First-principles data

Q: What does RPA@r²SCAN give for SiO2 (space group I41/amd)?
A: The energy relative to the C2/m phase is 26.46 meV per atom.